DFT results

free-standing HfO₂ slab (parent phase: tetragonal P42/nmc, orientation: (101), cation layers: 6), indexed on a 3.6 × 3.6 × 5.2 Å cell, with 2 H2O taken up on each face per 45 Å² cell by one-shot HSE06 on r2SCAN+rVV10 orbitals and geometries (remark: not checked against measurements) → relative energy ΔE taking the bulk m-phase (P21/c) and isolated H₂O at 0 K as zero 206.6 meV per cation, total energy of the corresponding bulk phase relative to the bulk m-phase (P21/c) 155.5 meV per cation
substrate-free ZrO₂ film 8 cation layers thick, cut parallel to the (1̄01) plane of the monoclinic P21/c crystal, with 3 H2O taken up on each face per 35 Å² cell by r2SCAN on r2SCAN+rVV10 geometries (remark: not checked against measurements) → relative energy ΔE taking the bulk m-phase (P21/c) and isolated H₂O at 0 K as zero -89.5 meV per cation
free-standing Hf₀.₅Zr₀.₅O₂ slab (parent phase: tetragonal P42/nmc, orientation: (101), cation layers: 5), indexed on a 3.6 × 3.6 × 5.2 Å cell, Hf and Zr in alternate planes, with 2 H2O taken up on each face per 45 Å² cell by r2SCAN on r2SCAN+rVV10 geometries (remark: not checked against measurements; it may have no barrier to the lower form; only metastable) → relative energy ΔE taking the bulk m-phase (P21/c) and isolated H₂O at 0 K as zero 196.7 meV per cation